Crystal  Space group  Theory  Modulus of rigidity (G) [GPa]  Young's modulus [GPa]
Mn5Co2N  Cmmm  r2SCAN  91  220
Ba23PbSb8(BO3)8  P3m1  r2SCAN  25  65
Ti₃Hg₂C₂  R-3m  r2SCAN  62  161
Ca₇ZnMn₈Te₈O₄₈  P312  r2SCAN+U  60  153
Cs₃ErAs₂  Pccm  r2SCAN  7  18
Sc₃Ni₈Pt  R3m  r2SCAN  80  208
SrPtZn  P63/mmc  r2SCAN  26  68
In₂AlN₃  Imm2  r2SCAN+rVV10  74  193
Zr₂NbC₃  P6₃/mmc  r2SCAN  149  374
Al₄BiSb₃  Pmn2₁  r2SCAN+rVV10  30  76
Sc₂HfO₅  Cmcm  r2SCAN  69  182
In2Te5  I4/m  r2SCAN+rVV10  17  40